{"compound": "α-stannous sulfide", "system": "Se on the S site, 1 in 16", "method": "HSE", "remark": "doubtful: it includes the strain energy of another functional's geometry", "substitution energy [eV]": 0.00}
{"compound": "(110)-oriented Ca5Ag surface", "space_group": "P4/mmm, #123", "system": "8.0 Å film", "method": "GGA-PBEsol", "surface energy [J/m²]": 0.55}
{"compound": "(110)-oriented Rb2PdF3Br surface", "space_group": "Amm2, #38", "system": "9.0 Å film", "method": "HISS", "remark": "doubtful: the cells may differ in a second way, such as a distortion that only some of them made, so their differences needn't come from the stated change", "theoretical smallest direct gap [eV]": 3.999}
{"compound": "PtSn2", "space_group": "P21/c", "system": "(010) surface, 6.6 Å film", "method": "r2SCAN+SOC", "work function [eV]": 4.30}
{"compound": "In3Ga4AsSb6", "space_group": "Cm", "system": "neutral Sb vacancy (site 4 of 6), 42-atom cell, from the pure elements", "method": "GGA-PBEsol", "remark": "doubtful", "formation energy [eV]": 2.69}
{"compound": "CsCuSe", "space_group": "Cmcm, #63", "method": "r2SCAN+rVV10+SOC", "electron effective mass [electron masses]": 0.39}
{"compound": "Cs2NiPdC4N4Br2", "space_group": "I4/mmm", "method": "r2SCANh", "volume [Å³ per atom]": 22.7}
{"compound": "EuNiSi2", "space_group": "Cmcm", "system": "(001) surface, 4.0 Å film", "method": "vdW-DF2", "remark": "not the ground state", "density of states within about 0.2 eV of the Fermi level [states/eV per atom]": 1.448, "spin polarisation near the Fermi level [%]": 47.65, "largest spin moment on one atom [μB]": 6.537}
{"compound": "MgBrAt", "space_group": "C2/m, #12", "system": "two-dimensional structure, 2 layers", "method": "r2SCAN+D3(BJ)", "ionization energy [eV]": 6.02}
{"compound": "FeRhPdZn", "space_group": "F-43m", "method": "PBEsol+DMFT", "largest lasting moment of a d shell in the paramagnet [μB]": 2.904, "largest instantaneous moment of a d shell [μB]": 3.024}
{"compound": "Ca2YAu3", "space_group": "Cmmm, #65", "system": "neutral Y-on-Ca antisite defect, 24-atom cell", "method": "r2SCAN+SOC", "density of states within about 0.4 eV of the Fermi level [states/eV per atom]": 0.532}
{"compound": "SnGe7", "space_group": "C2/m, #12", "system": "neutral Ge vacancy (site 1 of 5), 32-atom cell", "method": "GFN1-xTB (tight binding)", "density of states within about 0.4 eV of the Fermi level [states/eV per atom]": 0.275}